First-principles data

harmonic transition-state theory on r²SCAN+rVV10//rev-vdW-DF2 predicts that the reaction Ir(MeCp)(chd)* + O* → Ir(MeCp)* + cyclo[CH(O)CHCH2CH2CHCH]* on Ir(111) (chd: 1,3-cyclohexadiene) (remark: the same calculation in rev-vdW-DF2 missed its lab check on barriers; the path may rise further; only an estimate, as no saddle converged) has a log10 k$_{fwd}$ (s⁻¹ per site, unit coverages) at 200 °C of 1.9, a log10 k$_{fwd}$ (s⁻¹ per site, unit coverages) at 300 °C of 4.0, a log10 k$_{fwd}$ (s⁻¹ per site, unit coverages) at 400 °C of 5.4 and a lg(k$_{rev}$/s⁻¹) at 300 °C, site-normalised, unit coverages of -20.3. LAK on r²SCAN geometries predicts that an O atom (bonded to 2 Ga and 1 Zn; 3.03 Å from the defect) at interstitial H (charge -1; as H on metal; nearest metals In at 1.7 Å, Ga at 2.8 Å, Ga at 3.5 Å and Zn at 3.7 Å) in a-InGaZnO$_4$ at a low density of 4.75 g/cm³ (remark: such values missed their lab check; a learned potential made the glass; usually not the lowest form at this charge) has a ¹⁷O quadrupolar coupling constant C_Q of 5.51 MHz. CCSD(T)//PBE0-D3(BJ) gives the gas-phase reaction Ti(MeCp)Et3 → Ti(MeCp)Et2 + Et a bond dissociation enthalpy (BDE) at 298 K of 225.0 kJ/mol. rev-vdW-DF2 predicts that the band of the Ge-H stretch of GeH bonded to three Ge (one mode per cell) at the reacting site before the step GeH4(g) → GeH3* + H* (at two bonded surface atoms (bare Ge and bare Ge)) on Ge(110) with adsorbed H covering the rest of the surface (cell area 1.4 nm²) has a mean length of the bonds involved in the stretch of 1.566 Å. PBEsol ΔSCF on r²SCAN+rVV10 geometries predicts that a surface F atom (bonded to Al; level with the surface's top heavy atom; one of 7 alike) of fluorinated α-Al2O3(0001), with 5.1 terminal F and 5.1 bridging F per nm² (remark: its lab check passed, but had no case like this) has a F 1s CEBE (vs. vacuum, calibrated to one measured line) of 692.58 eV. r²SCAN gives B20 PtGa (r2SCAN-optimized geometry) a resistivity–mean free path product, constant-λ approximation of 26.1 ×10⁻¹⁶ Ω m². scalar-relativistic ωB97M-V gives a free pair of neutral iron and tungsten atoms (lowest-energy state found, zero impact parameter, as a function of c.m. collision energy) (remark: not checked against measurements) a distance of closest approach r$_0$ at E = 300 eV of 0.841 Å, a distance of closest approach r$_0$ at E = 1000 eV of 0.638 Å and a distance of closest approach r$_0$ at E = 3000 eV of 0.4627 Å. scalar-relativistic MP2 gives a free pair of neutral molybdenum and ruthenium atoms (CM-frame energies, classical scattering off the repulsive wall of the lowest electronic state found) (remark: not checked against measurements; less sure, as one determinant describes the pair poorly; far from CCSD(T), as second order isn't enough) a transport cross section at 100 eV of 4.35 Å², a transport cross section at 300 eV of 2.97 Å², a transport cross section at 1000 eV of 1.76 Å² and a transport cross section at 3000 eV of 0.943 Å². scalar-relativistic MP2 predicts that a free pair of neutral aluminum and indium atoms (lowest-energy state found, zero impact parameter, as a function of c.m. collision energy) (remark: not checked against measurements) has a distance of closest approach r$_0$ at E = 1 eV of 1.975 Å, a distance of closest approach r$_0$ at E = 3 eV of 1.833 Å, a distance of closest approach r$_0$ at E = 10 eV of 1.581 Å, a distance of closest approach r$_0$ at E = 30 eV of 1.299 Å, a distance of closest approach r$_0$ at E = 100 eV of 1.014 Å and a distance of closest approach r$_0$ at E = 300 eV of 0.780 Å. r²SCAN predicts that a Ga atom (neighbours O at 1.81, 1.81, 1.83 and 1.88 Å; nearest metal Zn at 2.93 Å; 2.37 Å from the defect) at interstitial H (charge +1; as a hydroxyl; nearest metals Ga at 2.4 Å, Ga at 2.5 Å, Ga at 2.5 Å, Zn at 2.6 Å and Zn at 2.7 Å) in Ga-Zn-O in the amorphous phase (Ga:Zn at. ratio 1:1) (remark: not checked against measurements; a learned potential made the glass; without the cell's charged background, about 0.2 eV higher per unit of positive charge; with the core hole its sign may differ) has an initial-state Ga 1s core-level binding energy shift relative to the Ga average in the defect-free film of 0.39 eV and a Ga 1s binding energy shift in the initial-state approximation, relative to the same atom without the defect of 0.64 eV. PBEsol gives tungsten as a solute on the (111) face of cubic Cu (Fm$\bar{3}$m) (vicinal (332) face without reconstruction, 11.7 Å terraces separated by close-packed B ledges (triangular microfacets), one W solute per 7.6 Å of ledge, incorporated in place of an edge Cu atom) a magnetic moment on the W atom of 0.9 μB. rev-vdW-DF2 predicts that free-standing 2H-WSe$_2$ monolayer with S at the Se site (remark: a lower bound, as the guest's own compounds aren't counted; not checked against measurements) has a W-rich formation energy for charge state q = 0, with sulfur supplied from α-S of -1.24 eV and a Se-rich formation energy for charge state q = 0, with sulfur supplied from α-S of -0.50 eV. HSE06 ΔSCF on r²SCAN+rVV10 geometries gives a C atom (in C4H10Al; bonded to 3 H and C; one of 2 alike) of reacted AlEt3 (split into C4H10Al (on Ge) and C2H5 (on Si)) on Si$_{0.5}$Ge$_{0.5}$(100)(2×1) surface with one hydrogen atom bonded to each end of every dimer (θ = 0.82 nm⁻²) (remark: not checked against measurements; one random arrangement of the alloy; other products may be lower) a C 1s BE shift from gas-phase Et3Al (reference atom: C bonded to 3 H and C) of -0.86 eV. scalar-relativistic r²SCAN predicts that a free pair of neutral rubidium and bismuth atoms (energetically lowest electronic state obtained) has a HOMO energy at 2.4 Å of -3.33 eV, a HOMO energy at 2.6 Å of -3.08 eV, a HOMO energy at 2.8 Å of -2.90 eV and a HOMO energy at 3 Å of -2.97 eV. PBE0-D3(BJ)/SMD//B3LYP-D4 predicts that the aqueous cleavage of the Si-O bond of Si(CH2SiH3)(OH)2-OSiH3 (a cluster model of a low-k film or a silane's monolayer) by HF2⁻ (3 additional explicit water molecules, 1 M etchant, associative mechanism) (remark: this method missed its lab check; a lower path may exist) has an overall free-energy barrier ΔG‡ (25 °C, largest climb from the reactants or any earlier minimum) of 78.3 kJ/mol and a log10 of the reaction rate per bond in 1/s from the Eyring equation at 25 °C with 1 M etchant of -0.9. r²SCAN gives interstitial Ru in CaF2 (Fm-3m) (remark: the spin is unsure; a lower state may be missing) a local magnetic moment on the Ru atom in charge state -3, within its PAW sphere of 0.92 μB. r²SCAN+rVV10 with PBEsol's Born charges and ε∞ gives perovskite-phase SrTiO$_3$ with Ba occupying 4 of the Sr sites in 8 formula units (one quasi-random cell, (001) film at +3% biaxial strain, space group Ama2, pseudocubic axes a ≤ b, single domain at 0 K and fixed strain) (remark: this method missed its lab check; for one orientation of the dopants; the cell is polar, so this may be a frozen ferroelectric's response; omits the quantum motion that keeps real SrTiO3 non-polar) a lowest principal static k-value of 23.1, a principal static dielectric constant ε$_2$ (ε$_1$ ≤ ε$_2$ ≤ ε$_3$) of 44.2 and a largest principal component of the total (electronic + ionic) static dielectric tensor of 67.1. vdW-DF2 gives HF on an initially clean (100) surface of TiC (molecularly adsorbed at 0.82 per nm²) (remark: the same calculation in r2SCAN+rVV10 missed its lab check; at best metastable, as a reacted form is lower in r2SCAN+rVV10) an E$_{slab}$+ads − E$_{slab}$ − E$_{ads}$,free of -0.39 eV. HSE06 on r²SCAN geometries gives an O atom (neighbours Ga at 1.83 Å (which has 3 O), Zn at 1.93 Å (4 O), Zn at 1.96 Å (4 O); 2.92 Å from the defect) at an O vacancy (charge +1; the missing O was bonded to 1 Ga and 3 Zn; nearest metals Ga at 2.0 Å, Zn at 2.2 Å, Zn at 2.3 Å, Zn at 2.7 Å and Zn at 3.3 Å) in amorphous Ga-Zn oxide (Ga:Zn = 1:2) (remark: not checked against measurements; a learned potential made the glass; this form is never the stable one in HSE06) a ¹⁷O isotropic hfcc of -62.4 MHz, a smallest-magnitude ¹⁷O A-tensor principal component of -46.0 MHz, a principal value of A(¹⁷O) with the second-largest magnitude of -47.1 MHz and a largest-magnitude principal component of the oxygen-17 hyperfine interaction of -94.1 MHz. RPBE gives ScRu3C (Pm-3m) (remark: not checked against measurements) a total Fermi surface area, summed over both spins of 24.3 Å⁻², a mean Fermi velocity v$_F$ of 4.29 ×10⁵ m/s and a Fermi-level DOS per atom of 0.647 states/(eV atom). transition-state theory on r²SCAN+rVV10 predicts that the reaction AlEt3 → AlEt2* + Et* (AlEt3 = triethylaluminium) at a full inhibitor layer of (dimethylamino)trimethylsilane (bound by SiMe3(NMe2) → SiC5H14N* + ½ H2; 2.0 per nm²), less one molecule per cell, on clean (110) facet of W (surface cell area 1.48 nm², p = 10 Pa) (remark: not checked against measurements; the product can fall back, so it assumes a further step that takes 1 s; with estimated vibrations) has a log10 of the net rate per site in s⁻¹ at 150 °C, ignoring competing reactions of 0.1, a log10 of the net rate per site in s⁻¹ at 250 °C, ignoring competing reactions of 0.2 and a log10 of the net rate per site in s⁻¹ at 350 °C, ignoring competing reactions of 0.3. r²SCAN predicts that an O atom (bonded to 2 In and 1 Ga; to 1 In and 2 Ga without the defect; 3.71 Å from the defect) at an O vacancy (charge 0; the missing O was bonded to 1 In and 2 Ga; nearest metals In at 1.7 Å, Ga at 1.8 Å, Ga at 2.5 Å, Ga at 3.3 Å and In at 3.4 Å) in In-Ga-O in the amorphous phase (In:Ga at. ratio 2:1) (remark: not checked against measurements; a learned potential made the glass; includes a lasting rearrangement of the glass; with the core hole its sign may differ) has an initial-state O 1s core-level binding energy shift relative to the O average in the defect-free film of 0.10 eV and an O 1s binding energy shift in the initial-state approximation, relative to the same atom without the defect of -0.53 eV. HSE06 (relaxed in HSE06) predicts that F occupying the oxygen site in amorphous 3:1:2 In-Ga-Zn oxide (at an O site with original bond lengths of 1.93 and 1.94 Å (Zn–O) and 2.05 Å (In–O), E$_F$ at the CBM, relative to ½F$_2$ and ½O$_2$) (remark: a learned potential made the glass; not checked against measurements; one site in one model) has an energy of formation for charge state +1 of -1.01 eV and an energy of formation for charge state -1 of 0.74 eV. ωB97M-V//ωB97X-D3(BJ) gives gaseous MoCl5(NMe3)⁺ (in loosely held pieces, cation of: pentachloro(trimethylamine)molybdenum) a lowest-energy spin multiplicity of 3. r²SCAN+rVV10 predicts that SiH(NMe2)3 adsorbed on bare Rh(111) (molecularly adsorbed at 1.01 per nm²) (remark: partly dissociated, with a bond stretched by over 18%; at best metastable, as a reacted form is lower in r2SCAN+rVV10) has a shortest Si_ads–Rh_surf bond distance of 2.29 Å, a shortest N_ads–Rh_surf bond distance of 2.10 Å, a shortest H_ads–Rh_surf bond distance of 1.69 Å, a largest change in Si-N bond length on adsorption of 0.309 Å, a largest change in Si-H bond length on adsorption of 0.249 Å and a largest change in C-N bond length on adsorption of 0.024 Å. scalar-relativistic LDA predicts that an isolated pair of neutral Si and Ge atoms (lowest electronic state found, relative to the separate atoms) (remark: not checked against measurements) has a V(r = 1.8 Å) of -2.011 eV and a V(r = 2 Å) of -3.497 eV. LDA gives wurtzite-structure AlN containing 16.7 at.% calcium and 16.7 at.% zirconium relative to total cations ((0001) film, in-plane biaxial strain +2%, a single quasi-random Al$_{32}$Ca$_8$Zr$_8$N$_{48}$ configuration) (remark: not checked against measurements) a static dielectric constant perpendicular to c at fixed strain of 10.93 and a static relative permittivity ε$_r$ along c at constant strain of 14.72. r²SCAN predicts that an O atom (bonded to 2 Ga and 1 Zn; to 1 In, 1 Ga and 2 Zn without the defect; 3.48 Å from the defect) at an O vacancy (charge +2; the missing O was bonded to 1 In and 2 Ga; nearest metals Ga at 2.6 Å, In at 2.7 Å, Ga at 3.1 Å, Ga at 3.3 Å and Zn at 3.4 Å) in amorphous indium gallium zinc oxide with an atomic ratio of In:Ga:Zn = 1:4:1 (remark: such values missed their lab check; a learned potential made the glass; includes a lasting rearrangement of the glass) has a ¹⁷O quadrupolar coupling constant C_Q of -5.65 MHz and a η$_Q$ of 0.86. transition-state theory on PBE0-D3(BJ) predicts that the gas-phase reaction SiH3(nPr) → SiH4 + propene (remark: not checked against measurements) has a log10 of the HPL rate constant k∞ in s⁻¹ at 200 °C of -20.7, a log10 of the HPL rate constant k∞ in s⁻¹ at 300 °C of -14.8 and a log10 of the HPL rate constant k∞ in s⁻¹ at 400 °C of -10.6. RPBE//r²SCAN+rVV10 gives the reaction 2 Bi (top layer) → Bi2(g) + a dimer vacancy (desorption of a group V dimer) at the two atoms of one dimer (bare Bi and bare Bi) on clean Si(001)-2×1, strained by −3.0% in its plane (2.22 nm² cell) (remark: not checked against measurements; its electronic state is in doubt) a reaction energy to the separated products of 3.42 eV. rev-vdW-DF2 gives the CH$_3$CH(CH$_3$)NC/Ni(111) adsorption system a smallest bond length between C of the adsorbate and Ni of the surface of 1.93 Å, a longest C-N bond length in the adsorbate of 1.45 Å and a C–C bond length in the adsorbate of 1.53 Å. r²SCAN+rVV10 predicts that the etch step (*CH2)2(*O)SiF + HF(g) + HF(g) → (*CH2)(*O)SiF2 + *CH3 + HF(g) (HF breaking the Si-C back bond, with a second HF as the proton's relay; CH2 in place of two of the site's O neighbours) on silanol-terminated alpha-cristobalite SiO$_2$ (101) surface, 4.9 OH nm⁻², all single silanols (1.63 nm² surface cell) has a length of the newly formed Si-F bond in the product of 1.58 Å and a length of the newly formed C-H bond in the product of 1.09 Å.